Computed values

[r²SCAN] Al3N4Y in Cm, Rh_{Y}, ordered phase of the alloy: Bader charge of the Rh atom in charge state +3 = 1.18 e, Bader charge of the Rh atom in charge state +2 = 1.10 e, Bader charge of the Rh atom in charge state +1 = 0.94 e, Bader charge of the Rh atom in charge state -1 = 0.58 e, Bader charge of the Rh atom in charge state -3 = -0.37 e
[r²SCAN] luzonite Ga3AlAs4 in P-43m, Rh on Al's site, an ordered alloy (remark: this charge state isn't settled): Bader charge of the Rh atom in charge state 0 = -0.08 e, Bader charge of the Rh atom in charge state -1 = -0.02 e